Compound  Space group  Case  Theory  Remark  Result
gaseous HfCpH  -  name: (cyclopentadienyl)hydridohafnium  r2SCAN-D4//ωB97X-D3(BJ)  not checked against measurements  first VDE of the corresponding monoanion 0.42 eV
HfO2/SiO2 on Si0.75Ge0.25(001) strained to Si  -  Si atom (bonded to 4 O at 1.60 to 1.65 Å; 2.5 Å into the amorphous SiO2 from the Si0.75Ge0.25/SiO2 interface at the channel's lower face) in a stack  PBEsol ΔSCF on HSE06 geometries  atoms' shifts narrowly missed their lab check; one small model of the interface; the alloy is an ordered stand-in; the frozen core made Si's shifts 12% too large in test molecules; includes this model's interface dipole  Si 2p CLS vs. mean BE inside Si0.75Ge0.25 2.91 eV; Si 2p core-level shift in the initial-state approximation, referenced to the mean line inside the Si0.75Ge0.25 1.00 eV; final-state screening component of the Si 2p XPS shift from the mean line in the bulk-like region of the Si0.75Ge0.25 1.91 eV
O vacancy in amorphous In–Ga–Zn–O with a cation ratio In:Ga:Zn of 5:1:6  -  O–(3 In, 1 Ga) sites, mean value  DFT-r2SCAN  a learned potential made the glass; not checked against measurements  relative site energy versus the average O site (q = +2) -0.06 eV
monoclinic HfO2  #14  (C_O + Nb_Hf) complex, q = +3, 3-coordinate O site, point group C1  DFT-r2SCAN  the structure may be metastable in r2SCAN  average distance between the defect C atom and 2 neighboring O atoms 1.495 Å; net integrated spin magnetization 0 μB
wurtzite BeO  -  Li_Be center, energetically preferred configuration in each charge state  DFT-r2SCAN  not checked against measurements  charge-state -1 relaxation volume, Fermi level pinned to the valence band edge 5.0 Å^3; relaxation volume in charge state -1 with the Fermi level at the conduction band minimum -2.9 Å^3; change in formation energy per unit tensile biaxial strain in the (001) plane for charge state -1 with the Fermi level at the valence band maximum -185 meV/%; strain coefficient of the formation energy for uniaxial stress along [100], tension positive, charge state q = -1, E_F = VBM -70 meV/%
α-quartz SiO2(0001) with 9.7 geminal silanols per nm²  -  etch step (*O)2SiF2 + HBr(g) → (*O)SiBrF2 + *OH (HBr breaking the Si-O back bond), 1.44 nm² cell  r2SCAN+rVV10  charges from the smooth valence density  q_Bader(TS) summed over the atoms from the gas 0.02 e; Σq_Bader (gas-derived atoms, products adsorbed) 0.01 e
clean TiN(100) slab  -  surface Ti atom (bonded to 5 N, and to Xe of the adsorbate; 0.1 Å below the adsorbate-free surface's top heavy atom) beside reacted XeF2 (split into Xe (on Ti) and 2 × F (on Ti)), surface concentration Γ = 0.86 nm⁻²  r2SCAN on r2SCAN+rVV10 geometries  other products may be lower  ground-state Bader charge of Ti 1.82 e; Bader atomic charge q(Ti) in the core-hole final state, hole charge counted 1.45 e
gaseous MoO(NMe2)  -  name: (dimethylamido)oxomolybdenum  binary-encounter-Bethe (BEB) theory on Hartree-Fock orbitals with an ωB97M-V threshold  not checked against measurements; Hartree-Fock's electronic state may differ from DFT's  total cross section for ionization by electron impact at 8 eV 0.117 Å²; total cross section for ionization by electron impact at 10 eV 0.501 Å²; total cross section for ionization by electron impact at 12 eV 1.04 Å²; total cross section for ionization by electron impact at 15 eV 2.19 Å²; total cross section for ionization by electron impact at 20 eV 4.90 Å²; total cross section for ionization by electron impact at 30 eV 8.96 Å²